Simulation summary

[PBEsol on HSE06 geometries] wurtzite aluminium nitride (P6_3mc), Be-on-Al substitution neighboring a Sc-on-Al substitution, charge +1, spin 1, about C1 symmetry, nucleus: Al with 4 N at 1.86 to 1.89 Å, 1.89 Å from the atom with the most spin (remark: not a gapped ground state in this method; the isotropic part lacks core polarization): isotropic component of the aluminum-27 hyperfine interaction = -10.3 MHz, axial part b of the aluminum-27 hyperfine interaction (A∥ = A_iso + 2b) = 0.34 MHz
[PBEsol on HSE06 geometries] theta-Al2O3 (C2/m), Ga on Al's site next to Hf on Al's site, charge 0, spin 1/2, on the Al site with 4 O at a mean 1.77 Å and the Al site with 6 O at a mean 1.93 Å, about C1 symmetry, nucleus: Al with 6 O at 1.83 to 2.00 Å, 3.06 Å from the atom with the most spin (remark: this charge is never the stable one; the isotropic part lacks core polarization): isotropic component of the aluminum-27 hyperfine interaction = 60.6 MHz, axial part b of the aluminum-27 hyperfine interaction (A∥ = A_iso + 2b) = 1.38 MHz